We ran HSE06+D3 on ordered GaI₀.₅Br₀.₅ in C2/m and found that its shortest distance from Br to its first shell of neighbours is 2.561 Å and its longest distance from Br to its first shell of neighbours is 2.561 Å.